formula & space group & theory & result & lab value \\
\hline
CaGa2S4 & I422 & r2SCAN & calculated band gap 3.0 eV & CaGa2S4 (orthorhombic, Fddd): band gap = 4.2 eV \\
Na2AlH5 & P4/mmm & r²SCAN+rVV10 & hole mass (harmonic mean over directions) 0.901 m_e; median energy of the optical transitions 7.617 eV & - \\